Computed values

| Formula | Case | Method | Remark | Result |
|---|---|---|---|---|
| clean CoSi₂(111) with the surface stacking sequence Si/Co/Si | surface Co atom (bonded to 7 Si, and to Ga of the adsorbate; 0.6 Å below the adsorbate-free surface's top heavy atom) beside reacted GaEt3 (split into C4H10Ga (on Co and Si) and C2H5 (on Si)), at a coverage of 0.91/nm² | r2SCAN on r2SCAN+rVV10 geometries | other products may be lower | initial-state Bader charge of Co (no core hole) -1.12 e; Bader charge on Co in the core-hole state, including the charge of the hole -0.81 e |
| bare Co(0001) | surface Co atom (bonded to 9 Co, and to F and Mo of the adsorbate; level with the adsorbate-free surface's top heavy atom) beside reacted MoF6 (split into F5Mo (on Co) and F (on Co)), coverage 1.19 per nm² | r2SCAN on r2SCAN+rVV10 geometries | other products may be lower | initial-state Bader charge of Co (no core hole) 0.08 e; Bader charge on Co in the core-hole state, including the charge of the hole -0.04 e; Co atomic spin moment (ground state) 1.76 μB; spin magnetic moment localised on the cobalt site with the core-level vacancy present 0.28 μB |